Calculated properties

With GGA-PBEsol, we obtain for Sc10CoRu (space group P-1) (remark: doubtful: the average over energy may be far from the value at the Fermi level itself, and can even change the other way) a density of states within about 0.4 eV of the Fermi level of 1.230 states/eV per atom. With MACE-MPA-0 (machine-learned potential), we obtain for InNi₅ (space group P-62m) a shear modulus (Hill average) of 60.22 GPa, a Young's modulus (Hill average) of 159.7 GPa, an elastic constant C11 of 219.9 GPa, an elastic constant C12 of 113.5 GPa, an elastic constant C13 of 108.4 GPa and an elastic constant C33 of 283.8 GPa.